DFT results

Q: What does BEEF-vdW give for the (11-20) surface of Zr3NbC2N2 (R-3m) (8.1 Å film)?
A: The near-Fermi-level density of states (DOS, window half-width ≈ 0.2 eV) is 0.452 states/eV per atom.

Task: estimate the DFT-r2SCAN result for a Sb_Ge center in stannite Cu₂ZnGeSe₄ (I-42m) (1 in 4).
Answer: substitution energy 1.02 eV

Task: estimate the DFT-HSE06 result for Li₅CuO₄ (C2/m).
Answer: ΔEf -1.60 eV atom⁻¹

Task: estimate the DFT-r2SCAN result for In₇P₂Sb₅ (Cm).
Answer: unit-cell parameter a 7.807 angstrom, b 4.508 angstrom and unit-cell parameter c 25.91 angstrom